compound	space group	case	functional	remark	result
PtSSe	#164	sheet, N = 4 layers	r2SCAN+D3(BJ)	-	avg. NN distance r$_{NN}$ 2.439 Å; thickness d from the bottommost to the topmost atom 18.60 Å; average interlayer distance d 5.363 Å
zircon ScVO$_{4}$	-	point defect Se$_\text{O}$, 1 out of 24	PBEsol	-	substitutional energy 4.74 eV
Bi$_{4}$As$_{2}$S$_{3}$	#164	point defect Te$_\text{S}$ (3-fold site), 1 out of 12	r2SCAN	doubtful: it includes the strain energy of another functional's geometry	substitutional energy 0.15 eV
ZrTiSn(100) surface	#139	7.9 Å thick film	PBEsol	-	surface energy 1.97 J/m²
Mg$_{5}$Ni	#189	point defect Sn$_\text{Mg}$ (next to 10 Mg and 2 Ni), 1 out of 30	PET-OMat-S (machine-learned potential)	-	substitutional energy -0.55 eV
BaLa$_{4}$FeCu$_{4}$O$_{13}$	#83	point defect V$_\text{O}^{×}$ (next to 2 Fe), 46-atom cell, chemical potentials of the pure elements	SOGGA	doubtful: it includes the strain energy of another functional's geometry	E$_{f}$ 2.64 eV
Ti$_{5}$Sb$_{3}$(101) surface	#140	7.2 Å thick film	PBEsol	-	surface energy 1.20 J/m²
ordered Sr$_{0.5}$Ca$_{0.5}$CuF$_{4}$	#82	point defect In$_\text{Cu}$ (site 2 of 2), 1 out of 8	PBEsol	-	total magnetic moment per cell 6 Bohr magnetons; largest atomic spin magnetic moment 0.700 Bohr magnetons